Computed values

When an α-In2Se3-type Ga2S3 monolayer (at +1% biaxial strain, in a form with sixfold metals and the middle anion moved along a lattice vector, on the polar form's lattice) is calculated with r2SCAN meta-GGA (remark: not checked against measurements), the energy relative to the polar phase is 54.00 meV per 5-atom cell.